Formula	Theory	Remark	Result
the gas-phase reaction BH2(nPr) → BH2 + nPr	PBE0-D3(BJ)	-	d(B-C) to the leaving ligand in the reactant 1.548 Å; total Mayer-Wiberg bond order to the leaving ligand 1.08; relaxed force constant of the bond that breaks 381 N/m; Q_Bader(L), L = leaving ligand, reactant geometry -0.65 e; vertical electronic dissociation energy (unrelaxed fragments) 485 kJ mol⁻¹
gas-phase reaction BMe2I → BMeI + Me	PBE0-D3(BJ)	-	d(B-C) to the leaving ligand in the reactant 1.554 Å; total Mayer-Wiberg bond order to the leaving ligand 1.06; relaxed force constant of the bond that breaks 382 N/m; Q_Bader(L), L = leaving ligand, reactant geometry -0.65 e; vertical electronic dissociation energy (unrelaxed fragments) 486 kJ mol⁻¹
gas-phase reaction BF3(CO) → BF3 + CO	PBE0-D3(BJ)	a ligand is only loosely held	d(B-C) to the leaving ligand in the reactant 2.788 Å; total Mayer-Wiberg bond order to the leaving ligand 0.08; Q_Bader(L), L = leaving ligand, reactant geometry 0.02 e; vertical electronic dissociation energy (unrelaxed fragments) 12 kJ mol⁻¹
gas-phase reaction B(tBu)3 → B(tBu)2 + tBu	PBE0-D3(BJ)	-	d(B-C) to the leaving ligand in the reactant 1.625 Å; total Mayer-Wiberg bond order to the leaving ligand 0.95; relaxed force constant of the bond that breaks 275 N/m; Q_Bader(L), L = leaving ligand, reactant geometry -0.62 e; vertical electronic dissociation energy (unrelaxed fragments) 422 kJ mol⁻¹
gas-phase reaction BMe2Cl → BMeCl + Me	PBE0-D3(BJ)	-	d(B-C) to the leaving ligand in the reactant 1.557 Å; total Mayer-Wiberg bond order to the leaving ligand 1.04; relaxed force constant of the bond that breaks 382 N/m; Q_Bader(L), L = leaving ligand, reactant geometry -0.64 e; vertical electronic dissociation energy (unrelaxed fragments) 489 kJ mol⁻¹
gas-phase reaction BMe2(iPr) → BMe2 + iPr	PBE0-D3(BJ)	-	d(B-C) to the leaving ligand in the reactant 1.578 Å; total Mayer-Wiberg bond order to the leaving ligand 0.97; relaxed force constant of the bond that breaks 347 N/m; Q_Bader(L), L = leaving ligand, reactant geometry -0.66 e; vertical electronic dissociation energy (unrelaxed fragments) 448 kJ mol⁻¹
gas-phase reaction BH2(vinyl) → BH2 + vinyl	PBE0-D3(BJ)	-	d(B-C) to the leaving ligand in the reactant 1.534 Å; total Mayer-Wiberg bond order to the leaving ligand 1.11; relaxed force constant of the bond that breaks 435 N/m; Q_Bader(L), L = leaving ligand, reactant geometry -0.66 e; vertical electronic dissociation energy (unrelaxed fragments) 530 kJ mol⁻¹